Relaxed structures from a DFT study of Co on Mo's site beside a vacancy of Se in free-standing monolayer 2H-MoSe2

They can include metastable forms and reference structures, such as a clean host or a free molecule. Learned potentials proposed many of the starting structures, and made any amorphous part.

A slab (CoMo35Se71, charge +1), relaxed in rev-vdW-DF2:
107
Lattice="19.8217 0 0 -9.9108 17.1661 0 0 0 19" pbc="T T F"
Se 3.304 1.933 7.793
Se 6.611 1.92 7.842
Se 13.211 1.92 7.842
Se 16.518 1.933 7.793
Se -1.663 4.763 7.783
Se 1.663 4.762 7.784
Se 0 7.628 7.842
Se -6.6 13.337 7.824
Se -3.302 13.347 7.846
Se 3.302 13.347 7.846
Se 6.6 13.337 7.824
Se 9.911 13.324 7.81
Se -8.273 16.2 7.78
Se -4.946 16.21 7.812
Se -1.649 16.218 7.848
Se 1.649 16.218 7.848
Se 4.946 16.21 7.812
Se 8.273 16.2 7.78
Se 0 1.75 7.911
Se 9.911 1.917 7.862
Se 4.961 4.772 7.855
Se 8.26 4.773 7.871
Se 11.562 4.773 7.87
Se 14.861 4.772 7.854
Se -3.31 7.621 7.855
Se 3.309 7.62 7.856
Se 6.61 7.627 7.867
Se 9.911 7.625 7.874
Se 13.211 7.627 7.867
Se -4.959 10.482 7.862
Se -1.655 10.488 7.852
Se 1.655 10.488 7.852
Se 4.959 10.482 7.862
Se 8.258 10.478 7.859
Se 11.563 10.478 7.858
Se 0 13.351 7.852
Co 9.911 16.951 9.286
Mo 3.288 0.024 9.447
Mo 16.534 0.024 9.446
Mo -1.599 2.89 9.42
Mo 1.599 2.888 9.421
Mo 6.593 0.01 9.507
Mo 9.911 0.005 9.526
Mo 13.229 0.01 9.507
Mo 4.943 2.858 9.509
Mo 8.251 2.861 9.535
Mo 11.57 2.861 9.535
Mo 14.879 2.858 9.509
Mo -3.28 5.697 9.519
Mo 0 5.675 9.481
Mo 3.28 5.696 9.519
Mo 6.602 5.723 9.541
Mo 9.911 5.72 9.548
Mo 13.22 5.723 9.541
Mo -1.655 8.573 9.52
Mo 1.655 8.573 9.52
Mo 4.956 8.574 9.537
Mo 8.258 8.583 9.544
Mo 11.564 8.583 9.544
Mo 14.866 8.574 9.537
Mo -3.306 11.445 9.526
Mo 0 11.441 9.524
Mo 3.306 11.445 9.526
Mo 9.911 11.449 9.521
Mo 6.616 11.452 9.526
Mo 13.205 11.451 9.526
Mo -8.267 14.318 9.468
Mo -4.969 14.312 9.502
Mo -1.657 14.31 9.52
Mo 1.657 14.31 9.52
Mo 4.969 14.312 9.502
Mo 8.267 14.318 9.468
Se -8.385 16.347 11.016
Se 8.386 16.348 11.015
Se 3.198 1.925 11.133
Se 16.624 1.925 11.132
Se 6.583 1.903 11.196
Se 9.911 1.906 11.205
Se 13.239 1.903 11.196
Se -1.593 4.702 11.176
Se 1.592 4.702 11.176
Se 4.935 4.753 11.195
Se 8.252 4.763 11.216
Se 11.57 4.763 11.216
Se 14.886 4.753 11.195
Se -3.29 7.605 11.197
Se 0 7.59 11.17
Se 3.29 7.604 11.197
Se 6.602 7.628 11.218
Se 9.911 7.63 11.22
Se 13.22 7.628 11.218
Se -4.959 10.496 11.201
Se -1.652 10.483 11.196
Se 1.652 10.483 11.196
Se 4.959 10.496 11.201
Se 8.262 10.503 11.206
Se 11.559 10.503 11.206
Se -6.632 13.388 11.176
Se -3.318 13.363 11.188
Se 0 13.355 11.192
Se 3.318 13.363 11.188
Se 6.632 13.388 11.177
Se 9.911 13.389 11.164
Se -4.998 16.232 11.157
Se -1.666 16.22 11.189
Se 1.666 16.22 11.189
Se 4.998 16.233 11.157

A slab (CoMo35Se71, net moment 1 μB), relaxed in rev-vdW-DF2:
107
Lattice="19.8217 0 0 -9.9108 17.1661 0 0 0 19" pbc="T T F"
Se 3.319 1.931 7.794
Se 6.613 1.921 7.846
Se 13.207 1.921 7.845
Se 16.502 1.931 7.794
Se -1.66 4.75 7.805
Se 1.659 4.749 7.806
Se -6.59 13.334 7.825
Se -3.296 13.342 7.848
Se 3.295 13.342 7.847
Se 6.589 13.335 7.825
Se 9.91 13.342 7.822
Se -8.239 16.191 7.781
Se -4.931 16.205 7.808
Se -1.645 16.214 7.846
Se 1.644 16.214 7.846
Se 4.93 16.205 7.807
Se 8.24 16.193 7.782
Se 9.91 1.917 7.862
Se 4.96 4.777 7.858
Se 8.259 4.777 7.872
Se 11.561 4.777 7.872
Se 14.861 4.777 7.858
Se -3.306 7.618 7.861
Se -0.001 7.619 7.851
Se 3.304 7.617 7.861
Se 6.608 7.631 7.871
Se 9.91 7.632 7.877
Se 13.212 7.631 7.871
Se -4.955 10.48 7.864
Se -1.652 10.481 7.856
Se 1.651 10.481 7.856
Se 4.954 10.48 7.864
Se 8.257 10.487 7.862
Se 11.563 10.486 7.862
Se -0.001 13.345 7.852
Se 0 1.688 7.981
Co 9.912 16.837 9.296
Mo 3.332 0.037 9.449
Mo 16.488 0.038 9.449
Mo -1.623 2.863 9.433
Mo 1.622 2.862 9.433
Mo 6.603 0.003 9.507
Mo 9.91 0.002 9.525
Mo 13.218 0.003 9.507
Mo 4.949 2.864 9.512
Mo 8.254 2.863 9.535
Mo 11.566 2.862 9.535
Mo 14.872 2.864 9.512
Mo -3.283 5.699 9.526
Mo -0.001 5.678 9.498
Mo 3.282 5.699 9.526
Mo 6.603 5.726 9.543
Mo 9.91 5.724 9.548
Mo 13.218 5.726 9.542
Mo -4.952 8.575 9.54
Mo -1.652 8.571 9.527
Mo 1.651 8.57 9.527
Mo 4.951 8.575 9.54
Mo 8.256 8.589 9.545
Mo 11.564 8.589 9.545
Mo -3.302 11.441 9.528
Mo 0 11.438 9.527
Mo 3.301 11.441 9.528
Mo -6.609 11.452 9.528
Mo 6.608 11.452 9.528
Mo 9.91 11.456 9.522
Mo -8.241 14.321 9.472
Mo -4.958 14.309 9.503
Mo -1.652 14.306 9.52
Mo 1.651 14.306 9.52
Mo 4.957 14.309 9.503
Mo 8.24 14.321 9.472
Se -8.354 16.342 11.015
Se 8.354 16.343 11.015
Se 3.223 1.918 11.148
Se 16.599 1.919 11.147
Se 6.589 1.902 11.193
Se 9.91 1.905 11.204
Se 13.232 1.901 11.193
Se -1.601 4.691 11.181
Se 1.6 4.69 11.181
Se 4.938 4.756 11.199
Se 8.253 4.765 11.215
Se 11.568 4.765 11.215
Se 14.882 4.757 11.199
Se -3.29 7.604 11.203
Se -0.001 7.589 11.181
Se 3.289 7.604 11.203
Se 6.602 7.632 11.218
Se 9.91 7.635 11.219
Se 13.219 7.632 11.218
Se -4.956 10.495 11.203
Se -1.651 10.481 11.199
Se 1.65 10.481 11.199
Se 4.955 10.495 11.203
Se 8.261 10.511 11.205
Se 11.559 10.511 11.205
Se -6.621 13.386 11.181
Se -3.311 13.359 11.189
Se -0.001 13.352 11.194
Se 3.31 13.36 11.188
Se 6.62 13.386 11.181
Se 9.91 13.406 11.157
Se -4.981 16.227 11.162
Se -1.662 16.216 11.19
Se 1.66 16.216 11.19
Se 4.98 16.228 11.162

A slab (CoMo35Se71, charge -1), relaxed in r2SCAN+rVV10:
107
Lattice="19.822 0 0 -9.911 17.1663 0 0 0 19" pbc="T T F"
Se 3.334 1.935 7.814
Se 16.486 1.935 7.814
Se -6.573 13.324 7.84
Se 6.574 13.325 7.84
Se 9.911 13.35 7.849
Se -8.195 16.176 7.788
Se -4.909 16.2 7.82
Se 4.909 16.2 7.82
Se 8.196 16.177 7.788
Se 6.617 1.924 7.871
Se 9.911 1.918 7.883
Se 13.204 1.924 7.871
Se -1.661 4.745 7.854
Se 1.661 4.745 7.854
Se 4.961 4.79 7.888
Se 8.26 4.783 7.896
Se 11.561 4.783 7.896
Se 14.86 4.791 7.887
Se -3.301 7.622 7.892
Se 0 7.61 7.889
Se 3.301 7.622 7.892
Se 6.607 7.638 7.898
Se 9.911 7.64 7.902
Se 13.214 7.639 7.898
Se -4.946 10.478 7.888
Se -1.648 10.476 7.885
Se 1.648 10.476 7.885
Se 4.947 10.479 7.889
Se 8.256 10.494 7.886
Se 11.566 10.494 7.886
Se -3.287 13.337 7.871
Se 0 13.339 7.875
Se 3.287 13.337 7.871
Se -1.638 16.21 7.866
Se 1.638 16.21 7.866
Se -0.001 1.584 8.223
Co 9.912 16.58 9.303
Mo 3.382 0.053 9.448
Mo 16.439 0.055 9.448
Mo 9.911 0.001 9.53
Mo 1.671 2.861 9.464
Mo 4.956 2.875 9.522
Mo 8.259 2.867 9.541
Mo 11.562 2.867 9.541
Mo 14.865 2.876 9.522
Mo 18.149 2.86 9.464
Mo -3.289 5.714 9.547
Mo 0 5.679 9.529
Mo 3.288 5.714 9.547
Mo -1.65 8.571 9.545
Mo 1.65 8.571 9.545
Mo -3.295 11.438 9.539
Mo 0 11.436 9.54
Mo 3.295 11.439 9.539
Mo -6.598 11.45 9.535
Mo 6.598 11.451 9.536
Mo 9.911 11.46 9.527
Mo -8.205 14.316 9.472
Mo -4.948 14.304 9.507
Mo -1.646 14.304 9.528
Mo 1.646 14.304 9.528
Mo 4.948 14.305 9.508
Mo 8.206 14.317 9.472
Mo -3.296 17.163 9.512
Mo 3.295 17.163 9.512
Mo 6.607 5.733 9.553
Mo 9.911 5.731 9.556
Mo 13.214 5.733 9.553
Mo -4.948 8.579 9.553
Mo 4.948 8.579 9.553
Mo 8.256 8.596 9.554
Mo 11.565 8.596 9.554
Se -8.319 16.331 10.993
Se 8.32 16.333 10.993
Se 9.911 13.419 11.134
Se 3.259 1.912 11.153
Se 6.598 1.902 11.18
Se 9.911 1.905 11.194
Se 13.224 1.902 11.18
Se 16.561 1.912 11.153
Se -1.619 4.698 11.188
Se 1.618 4.698 11.188
Se 4.948 4.765 11.196
Se 8.256 4.769 11.207
Se 11.565 4.769 11.207
Se 14.874 4.765 11.196
Se -3.293 7.614 11.207
Se 0 7.592 11.188
Se 3.293 7.614 11.207
Se 6.605 7.639 11.212
Se 9.911 7.643 11.21
Se 13.217 7.639 11.212
Se -4.951 10.498 11.199
Se -1.649 10.483 11.199
Se 1.648 10.483 11.199
Se 4.951 10.498 11.2
Se 8.262 10.521 11.196
Se 11.56 10.521 11.196
Se -6.608 13.381 11.174
Se -3.305 13.359 11.18
Se 0 13.352 11.189
Se 3.306 13.359 11.18
Se 6.609 13.382 11.175
Se -4.964 16.224 11.154
Se -1.656 16.215 11.182
Se 1.655 16.215 11.182
Se 4.964 16.224 11.154

A slab (CoMo35Se71, charge -1, net moment 2 μB), relaxed in rev-vdW-DF2:
107
Lattice="19.8217 0 0 -9.9108 17.1661 0 0 0 19" pbc="T T F"
Se 3.368 1.905 7.774
Se 6.635 1.906 7.829
Se 9.917 1.904 7.826
Se 13.204 1.905 7.825
Se 16.491 1.884 7.784
Se -1.665 4.781 7.786
Se 1.673 4.766 7.797
Se 4.96 4.787 7.845
Se 8.266 4.772 7.827
Se 11.564 4.77 7.827
Se 14.87 4.778 7.843
Se 3.305 7.648 7.813
Se 6.609 7.635 7.827
Se 9.913 7.634 7.83
Se 13.215 7.635 7.827
Se -3.308 7.651 7.816
Se -4.952 10.495 7.827
Se -1.649 10.486 7.824
Se 1.642 10.484 7.823
Se 4.941 10.482 7.825
Se 8.255 10.492 7.828
Se 11.565 10.497 7.829
Se -6.59 13.347 7.808
Se -3.298 13.349 7.83
Se -0.004 13.345 7.826
Se 3.286 13.339 7.826
Se 6.567 13.316 7.805
Se 9.907 13.356 7.846
Se -4.935 16.206 7.819
Se -1.642 16.207 7.823
Se 1.646 16.205 7.824
Se 4.928 16.19 7.823
Se 0.002 7.601 7.852
Se 8.224 16.184 7.858
Se -8.281 16.253 7.903
Mo 16.444 0.014 9.499
Mo 3.397 0.068 9.5
Se 0.008 1.518 9.5
Mo 14.85 2.846 9.5
Mo 4.989 2.857 9.5
Mo 8.276 2.864 9.5
Mo 11.562 2.86 9.499
Mo 1.894 2.95 9.5
Mo 17.952 2.982 9.5
Mo 0.001 5.659 9.5
Mo 6.622 5.734 9.5
Mo 9.915 5.724 9.499
Mo 13.21 5.729 9.499
Mo -3.295 5.768 9.5
Mo 3.295 5.773 9.5
Mo -4.953 8.591 9.499
Mo -1.662 8.585 9.5
Mo 1.663 8.585 9.5
Mo 4.949 8.584 9.499
Mo 8.258 8.589 9.499
Mo 11.567 8.59 9.499
Mo -3.296 11.441 9.499
Mo -0.003 11.439 9.499
Mo 3.289 11.435 9.499
Mo 6.587 11.432 9.499
Mo 9.908 11.439 9.499
Mo -6.598 11.451 9.499
Mo -8.197 14.288 9.499
Mo -4.955 14.298 9.499
Mo -1.646 14.304 9.499
Mo 1.643 14.299 9.499
Mo 4.939 14.28 9.499
Mo 8.169 14.258 9.499
Co 9.842 16.441 9.5
Mo -3.283 17.155 9.5
Mo 0.003 17.16 9.499
Mo 3.29 17.158 9.499
Se 0.001 7.601 11.148
Se 8.224 16.183 11.141
Se -8.281 16.252 11.096
Se 3.368 1.905 11.226
Se 6.636 1.906 11.171
Se 9.917 1.904 11.172
Se 13.203 1.905 11.174
Se 16.491 1.883 11.215
Se -1.665 4.781 11.214
Se 1.673 4.767 11.204
Se 4.961 4.787 11.155
Se 8.266 4.772 11.172
Se 11.564 4.77 11.172
Se 14.869 4.778 11.156
Se 3.305 7.648 11.187
Se 6.61 7.636 11.172
Se 9.913 7.635 11.168
Se 13.215 7.635 11.171
Se -3.308 7.651 11.183
Se -4.952 10.495 11.172
Se -1.649 10.486 11.175
Se 1.642 10.484 11.175
Se 4.942 10.482 11.173
Se 8.255 10.493 11.17
Se 11.565 10.497 11.169
Se -6.591 13.346 11.191
Se -3.298 13.349 11.169
Se -0.003 13.345 11.173
Se 3.286 13.339 11.173
Se 6.567 13.316 11.194
Se 9.907 13.356 11.152
Se -4.934 16.205 11.18
Se -1.642 16.207 11.176
Se 1.646 16.205 11.174
Se 4.928 16.19 11.176

A slab (CoMo35Se71, charge -2, net moment 1 μB), relaxed in rev-vdW-DF2:
107
Lattice="19.8217 0 0 -9.9108 17.1661 0 0 0 19" pbc="T T F"
Se 3.377 1.899 7.77
Se 6.636 1.901 7.829
Se 9.911 1.901 7.828
Se 13.185 1.902 7.829
Se 16.445 1.899 7.77
Se -1.671 4.746 7.802
Se 1.671 4.746 7.803
Se 4.96 4.784 7.846
Se 8.263 4.774 7.829
Se 11.559 4.774 7.829
Se 14.862 4.784 7.845
Se -3.303 7.642 7.815
Se 3.303 7.642 7.815
Se 6.608 7.641 7.829
Se 9.911 7.643 7.833
Se 13.213 7.641 7.829
Se -4.944 10.488 7.827
Se -1.644 10.476 7.824
Se 1.643 10.476 7.824
Se 4.943 10.488 7.827
Se 8.256 10.508 7.832
Se 11.566 10.509 7.832
Se -6.571 13.337 7.803
Se -3.287 13.339 7.829
Se 0 13.336 7.826
Se 3.287 13.339 7.829
Se 6.57 13.337 7.803
Se -4.917 16.196 7.816
Se -1.639 16.199 7.822
Se 1.638 16.199 7.822
Se 4.917 16.196 7.816
Se 0 7.585 7.853
Se 9.911 13.383 7.855
Se -8.237 16.242 7.896
Se 8.237 16.242 7.896
Mo 3.432 0.068 9.5
Mo 16.389 0.067 9.5
Se 0 1.48 9.5
Mo 1.896 2.915 9.5
Mo 4.993 2.854 9.5
Mo 8.273 2.863 9.5
Mo 11.549 2.863 9.5
Mo 14.829 2.854 9.5
Mo 17.925 2.916 9.5
Mo 0 5.645 9.5
Mo 6.62 5.737 9.5
Mo 9.911 5.73 9.5
Mo 13.202 5.737 9.5
Mo -3.292 5.765 9.5
Mo 3.293 5.765 9.5
Mo -4.947 8.586 9.5
Mo -1.66 8.577 9.5
Mo 1.66 8.577 9.5
Mo 4.946 8.586 9.5
Mo 8.256 8.599 9.5
Mo 11.566 8.599 9.5
Mo -6.586 11.448 9.5
Mo -3.288 11.432 9.5
Mo 0 11.431 9.5
Mo 3.288 11.432 9.5
Mo 6.586 11.448 9.5
Mo 9.911 11.456 9.5
Mo -8.159 14.285 9.5
Mo -4.939 14.288 9.5
Mo -1.639 14.296 9.5
Mo 1.639 14.295 9.5
Mo 4.938 14.288 9.5
Mo 8.159 14.285 9.5
Co 9.911 16.397 9.5
Mo -3.274 17.147 9.5
Mo 3.274 17.147 9.5
Mo 0 17.154 9.5
Se 0 7.585 11.147
Se 9.911 13.383 11.145
Se -8.237 16.242 11.103
Se 8.237 16.242 11.103
Se 3.377 1.899 11.23
Se 6.636 1.901 11.171
Se 9.911 1.901 11.172
Se 13.185 1.902 11.171
Se 16.444 1.899 11.23
Se -1.671 4.746 11.197
Se 1.671 4.746 11.197
Se 4.96 4.784 11.154
Se 8.263 4.774 11.171
Se 11.559 4.774 11.171
Se 14.862 4.784 11.154
Se -3.303 7.642 11.185
Se 3.303 7.642 11.185
Se 6.608 7.641 11.171
Se 9.911 7.643 11.166
Se 13.213 7.641 11.171
Se -4.944 10.488 11.172
Se -1.644 10.476 11.176
Se 1.644 10.476 11.176
Se 4.944 10.488 11.172
Se 8.256 10.509 11.168
Se 11.566 10.509 11.168
Se -6.571 13.337 11.196
Se -3.287 13.339 11.17
Se 0 13.336 11.174
Se 3.287 13.339 11.17
Se 6.571 13.337 11.196
Se -4.917 16.196 11.184
Se -1.638 16.199 11.178
Se 1.638 16.199 11.177
Se 4.917 16.196 11.184
